DFT results

| formula | functional | remark | thermochemical onset at 0 K [eV] |
|---|---|---|---|
| gas-phase ion-pair formation e⁻ + TiCpMe2 → TiMe2⁺ + Cp⁻ + e⁻ | B2GP-PLYP-D3(BJ)//ωB97X-D3(BJ) | not checked against measurements | 9.12 |